* cubic barium metastannate, input structure in space group R3m: TPSS (remark: doubtful: it includes the strain energy of another functional's geometry) heat of formation -2.27 eV/atom
* PbGa5P4 (R3m): r²SCAN+rVV10 (remark: doubtful: it includes the strain energy of another functional's geometry) heat of formation -0.32 eV/atom